DFT results

## low-density a-InGaZnO4 model with ρ = 5.53 g·cm⁻³, In atom (with a share of the trapped electrons; neighbours O at 2.14, 2.16 and 2.18 Å; nearest metal Zn at 2.54 Å; 2.04 Å from the defect) at an O vacancy holding one H (charge -1; as H on metal; the missing O was bonded to 2 In, 1 Ga and 1 Zn; nearest metals Zn at 1.6 Å, In at 2.0 Å, In at 2.7 Å, Ga at 3.3 Å and Zn at 3.4 Å)
LAK on r2SCAN geometries results
remark: such values missed their lab check, which had only other elements; a learned potential made the glass; metals trap two of the electrons, and in HSE06 such forms are almost never as stable as charge +1; includes a lasting rearrangement of the glass
indium-115 quadrupolar coupling C_Q: -483 MHz
asymmetry parameter η of the electric field gradient tensor: 0.15